Relaxed structures from a DFT study of the aqueous cleavage of the Si-N bond of Si(NH2)2(OH)-NHSiH3 (a cluster model of silicon nitride) by OH⁻; 4 further explicit waters

They can include metastable forms and fragments. Learned potentials proposed many of the starting structures.

The reactants' complex (18 H, 3 N, 6 O and 2 Si atoms, charge -1, singlet), relaxed in B3LYP-D4 in a continuum of water:
29
pbc="F F F"
N -0.125 1.812 1.256
Si -0.047 0.931 -0.249
N 1.284 1.634 -1.141
O 0.229 -0.638 -0.074
N -1.595 1.127 -1.013
Si -2.648 -0.11 -1.588
O 3.577 1.052 0.446
O 0.894 -2.061 -2.202
O -1.078 0.004 3.247
O 2.362 -1.348 1.32
O -1.161 -2.213 1.489
H -0.819 2.558 1.308
H 0.757 2.163 1.631
H 1.248 2.646 -1.278
H 1.49 1.202 -2.043
H 2.812 1.31 -0.133
H -1.891 2.081 -1.223
H -3.128 -1.009 -0.504
H -2.015 -0.988 -2.611
H -3.83 0.543 -2.208
H 3.289 0.187 0.81
H 0.628 -1.514 -1.403
H 0.115 -2.041 -2.776
H -1.163 -0.83 2.735
H -0.739 0.649 2.573
H 1.547 -1.102 0.783
H 2.721 -2.135 0.886
H -2.051 -2.293 1.116
H -0.662 -1.616 0.846

The products' complex (18 H, 3 N, 6 O and 2 Si atoms, charge -1, singlet), relaxed in B3LYP-D4 in a continuum of water:
29
pbc="F F F"
N 0.53 2.671 1.638
Si -0.332 1.438 0.785
N -2.037 1.501 1.179
O -0.295 1.828 -0.84
N 0.956 -1.44 -1.36
Si 2.372 -0.89 -2.191
O -1.433 -0.276 -2.327
O 2.775 -0.261 1.884
O -1.115 -2.189 1.32
O 0.28 0 1.116
O -3.069 -0.779 -0.111
H -0.615 -0.789 -2.094
H 1.548 2.618 1.643
H -2.269 1.362 2.164
H -2.533 2.335 0.858
H -0.722 1.17 -1.435
H 0.751 -0.968 -0.461
H 2.51 -1.663 -3.45
H 2.207 0.551 -2.502
H 3.644 -1.037 -1.424
H -2.077 -0.514 -1.618
H 3.23 -0.719 1.163
H 0.245 3.641 1.506
H -0.576 -1.331 1.286
H -1.372 -2.294 2.248
H 0.874 -2.45 -1.232
H 1.822 -0.158 1.568
H -2.501 -1.433 0.356
H -2.798 0.074 0.33

An intermediate (18 H, 3 N, 6 O and 2 Si atoms, charge -1, singlet), relaxed in B3LYP-D4 in a continuum of water:
29
pbc="F F F"
N -0.767 0.722 -0.897
Si 0.313 0.561 0.511
N 1.314 -0.89 0.687
O -1.075 -0.248 1.362
N 0.321 1.845 1.72
Si -0.903 2.186 2.872
O 1.69 1.298 -0.396
O -1.168 -1.535 -2.367
O -2.434 -2.225 0.085
O 1.339 -2.464 -1.619
O 2.606 -0.082 -2.55
H -1.748 0.857 -0.654
H -0.502 1.449 -1.56
H 1.062 -1.533 1.436
H 2.319 -0.726 0.72
H 1.514 2.208 -0.669
H 1.065 2.537 1.648
H -2.258 2.402 2.291
H -1.057 1.151 3.934
H -0.526 3.452 3.564
H -0.828 -0.652 2.205
H -1.509 -1.281 -3.237
H -0.985 -0.666 -1.872
H -1.94 -1.505 0.559
H -2.136 -2.128 -0.841
H 0.466 -2.272 -2.025
H 1.305 -1.939 -0.766
H 2.279 0.454 -1.779
H 2.245 -0.975 -2.362

An intermediate (18 H, 3 N, 6 O and 2 Si atoms, charge -1, singlet), relaxed in B3LYP-D4 in a continuum of water:
29
pbc="F F F"
N -0.789 1 0.025
Si 0.59 -0.284 -0.861
N 1.444 1.187 -1.307
O 0.878 -0.946 0.641
N -0.737 -0.903 -1.816
Si -0.577 -2.045 -3.092
O 1.777 -1.29 -1.659
O -0.554 -0.406 2.786
O -2.779 -0.849 1.54
O 2.532 2.262 1.098
O 0.505 1.93 2.984
H -1.574 0.489 0.449
H -0.362 1.55 0.777
H 0.902 2.014 -1.55
H 2.182 1.065 -1.998
H 0.319 -0.725 1.448
H -1.682 -0.557 -1.662
H 0.263 -1.586 -4.232
H -0.051 -3.371 -2.669
H -1.947 -2.279 -3.634
H 1.916 -2.136 -1.213
H -1.923 -0.74 2.082
H -2.636 -1.639 0.999
H 2.188 1.863 0.256
H -1.191 1.666 -0.64
H 1.795 2.156 1.742
H 0.062 1.003 2.954
H -0.221 2.568 3.032
H -0.332 -0.995 3.52

An intermediate (18 H, 3 N, 6 O and 2 Si atoms, charge -1, singlet), relaxed in B3LYP-D4 in a continuum of water:
29
pbc="F F F"
N 0.55 2.428 0.762
Si 0.561 0.897 -0.483
N 1.177 1.919 -1.718
O -1.072 0.692 -0.351
N 0.651 -0.668 -1.773
Si -0.871 -1.026 -2.626
O 1.51 0.092 0.611
O 1.351 -2.442 0.176
O -0.708 1.395 3.22
O -0.888 -2.886 1.581
O -1.908 -0.394 1.789
H 0.159 2.128 1.674
H -0.027 3.206 0.432
H 1.309 2.919 -1.604
H 1.367 1.622 -2.669
H -1.442 0.25 0.513
H 0.925 -1.495 -1.167
H -1.453 0.208 -3.192
H -0.545 -1.942 -3.751
H -1.797 -1.719 -1.711
H 1.55 -0.922 0.502
H -0.069 0.923 3.772
H 1.433 -0.564 -2.429
H -1.278 -1.971 1.661
H 1.484 2.806 0.947
H -0.035 -2.765 1.074
H -1.207 0.666 2.703
H -2.872 -0.368 1.873
H 2.147 -2.991 0.184

An intermediate (18 H, 3 N, 6 O and 2 Si atoms, charge -1, singlet), relaxed in B3LYP-D4 in a continuum of water:
29
pbc="F F F"
N 0.559 2.068 2.02
Si 0.723 0.75 0.507
N 1.933 1.779 -0.19
O -0.844 0.846 0.141
N 1.022 -0.585 -0.995
Si -0.228 -0.413 -2.25
O 1.199 -0.369 1.653
O 0.884 -2.78 0.673
O -1.82 3.092 -0.683
O -1.573 -3.427 0.341
O -2.519 -0.899 1.194
H 1.43 2.23 2.535
H -0.123 1.718 2.697
H 2.049 2.746 0.1
H 2.273 1.65 -1.139
H -1.865 -0.248 0.795
H 0.965 -1.533 -0.53
H -1.49 -1.049 -1.833
H -0.388 0.995 -2.663
H 0.27 -1.159 -3.443
H 1.158 -1.331 1.357
H -1.419 2.208 -0.37
H 1.969 -0.544 -1.385
H -0.569 -3.228 0.448
H 0.217 2.981 1.708
H -1.719 -3.486 -0.614
H -1.456 3.224 -1.57
H -2.215 -1.781 0.888
H 1.575 -3.454 0.606

An intermediate (18 H, 3 N, 6 O and 2 Si atoms, charge -1, singlet), relaxed in B3LYP-D4 in a continuum of water:
29
pbc="F F F"
N -0.725 2.064 1.029
Si -0.04 0.835 -0.443
N 0.771 2.209 -1.159
O -1.527 0.441 -0.917
N 0.733 -0.328 -2.068
Si -0.236 -1.809 -2.234
O 0.757 -0.091 0.632
O 2.366 -2.035 0.062
O 2.207 1.116 2.43
O -0.902 -1.359 2.276
O -3.105 -0.821 0.609
H 0.016 2.476 1.602
H -1.313 1.516 1.662
H 0.973 3.024 -0.584
H 1.534 2.064 -1.814
H -2.463 -0.28 -0.012
H 1.727 -0.53 -1.922
H -0.644 -2.347 -0.925
H -1.394 -1.533 -3.108
H 0.606 -2.837 -2.905
H 1.719 -1.28 0.281
H 1.773 0.928 3.274
H 0.673 0.235 -2.922
H -1.754 -1.236 1.802
H -1.306 2.829 0.677
H -0.249 -0.89 1.674
H 1.633 0.65 1.735
H -3.721 -0.168 0.971
H 1.891 -2.845 0.296
